Simulation summary

compound & system & theory & result \\
\hline
[Ru(NH$_{2}$OH)$_{2}$(OH)(H$_{2}$O)$_{3}$]2+ cation in aqueous media & octahedral, doublet, ligand bound by 2 amine N, protonated at O on N ×2; ligand, in any protonation state: hydroxylamine & ωB97M-V/SMD//B3LYP-D4 with no outer waters & WBI(Ru–N_amine) 0.47; ruthenium–hydroxo Wiberg bond order (WBO) 0.74; lowest Ru–H2O bond order (Wiberg) 0.27; maximum Ru–OH₂ Wiberg bond index 0.31 \\
aqueous [Ru(NH2OH)2(H2O)4]²⁺ & octahedral, singlet, ligand bound by 2 amine N, protonated at O on N ×2; ligand, in any protonation state: hydroxylamine & ωB97M-V/SMD//B3LYP-D4 with no outer waters & WBI(Ru–N_amine) 0.46; lowest Ru–H2O bond order (Wiberg) 0.24; maximum Ru–OH₂ Wiberg bond index 0.29 \\